- Si dangling bond (backed by three O) with added CH3 near the interface of SiO2 on Si(001), 3.1 Å deep in a-SiO$_{2}$, measured from interface 1: DFT-HSE06 (remark: one site in one model; the site was built around H, so may be tight; a lower structure may be missing; not checked against measurements) BE relative to a free CH$_{3}$ radical (positive = bound), charge state 0 initial and final 4.21 eV, binding energy (positive if bound) relative to a free CH3 radical (Fermi level at the VBM of Si) 3.96 eV, binding energy (positive if bound) relative to a free CH3 radical (Fermi level at mid-gap of Si) 4.21 eV, binding energy (positive if bound) relative to a free CH3 radical (Fermi level at the CBM of Si) 4.21 eV
- Si dangling bond (backed by two Ge and one Si) with added CH3 near the interface of HfO2/SiO2 on Si0.75Ge0.25(001) strained to Si, 0.6 Å deep in Si$_{0.75}$Ge$_{0.25}$ from interface 4, the bottom (001) face of Si$_{0.75}$Ge$_{0.25}$ in contact with SiO$_{2}$: HISS (remark: one site in one model; the site was built around H, so may be tight; a lower structure may be missing; not checked against measurements) BE relative to a free CH$_{3}$ radical (positive = bound), charge state 0 initial and final 2.12 eV, binding energy (positive if bound) relative to a free CH3 radical (Fermi level at the VBM of Si0.75Ge0.25) 2.12 eV, binding energy (positive if bound) relative to a free CH3 radical (Fermi level at mid-gap of Si0.75Ge0.25) 2.12 eV, binding energy (positive if bound) relative to a free CH3 radical (Fermi level at the CBM of Si0.75Ge0.25) 1.76 eV